First-principles data

| Compound | Symmetry | Method | Remark | Result |
|---|---|---|---|---|
| LaFe | R$\bar{3}$m | r²SCAN + spin-orbit coupling | - | MCA constant -0.76 MJ/m³; magnetocrystalline anisotropy energy -0.23 meV per magnetic atom |
| Ag$_{2}$CuSbS$_{4}$ | I$\bar{4}$2m | GW (G₀W₀@HSE06) | - | calculated direct gap E$_{g}$^dir 0.99 eV |
| BaLa$_{2}$Ru | R$\bar{3}$m | r2SCAN meta-GGA | - | V/N 39.8 Å³/atom |
| Cr$_{3}$Mn on amorphous SiO$_{2}$ | - | r2SCAN meta-GGA | a learned potential made the glass | unrelaxed work of separation 1.531 J m-2 |